Simulation summary

formula & symmetry & system & method & remark & result \\
\hline
WRu4Al3 & I4/mmm & (100) surface, 6.4 Å film & r2SCAN & - & work function 4.9 eV \\
Hf₅C₄N & C2/m & Zr-for-Hf substitution (Zr_Hf) (site 1 of 3), 1 in 15 & HSE06 & - & substitution energy 0.1 eV \\
vanadium zirconium chromium nitride V₂ZrCrN₄ & Pmmm & - & PET-OMat-S (machine-learned potential) & - & elastic Debye temperature 610.9 K \\
güggenite (MgCu₂O₃) & - & Ir-for-Mg substitution (Ir_Mg), 1 in 8 & r2SCAN & doubtful & density of states within about 0.4 eV of the Fermi level 0.242 states/eV per atom; net spin moment of the cell 3.266 μB; largest spin moment on one atom 0.563 μB \\